bare (111)-oriented copper surface, surface Cu atom (bonded to 9 Cu, and to O of the adsorbate; 0.1 Å above the adsorbate-free surface's top heavy atom; one of 2 alike) beside intact adsorbed Al(OMe)3, surface coverage 1.14 nm⁻²
functional: r²SCAN+rVV10
shortest bond length Cu-Cu: 2.51 Å
longest bond length Cu-Cu: 2.59 Å
bond length Cu-O (to the adsorbate): 2.10 Å